First-principles data

Ga₂Ti₇O₆ (C2/m, no. 12) | r2SCAN+rVV10 | degree of current spin polarization (negative when minority-spin dominated) 0.0 % | Fermi velocity (RMS average) 2.25 10⁵ m/s | lowest plasma frequency ωp along any direction 1.06 eV | resistivity–mean free path product 31.5 10⁻¹⁶ Ω m² | ρλ figure of merit along the optimum axis 18.8 10⁻¹⁶ Ω m² | resistivity × electron MFP, worst axis 87.8 10⁻¹⁶ Ω m²
K2HfCl6 (I4/m) | r2SCAN+rVV10 | highest zone-centre vibrational wavenumber excluding the longitudinal-optical (LO) shift 339 cm-1 | dominant Raman peak position (120–400 cm⁻¹ window) 171 cm-1 | absolute Raman efficiency of the dominant line in the 120–400 cm⁻¹ window 140.0 10⁻⁹ per cm and steradian | total Raman scattering efficiency in the 120–400 cm⁻¹ range (excluding LO modes) 345.3 10⁻⁹ per cm and steradian | integrated intensity of the strongest Raman peak between 120 and 400 cm⁻¹ relative to the total above 50 cm⁻¹ (LO modes excluded) 39 %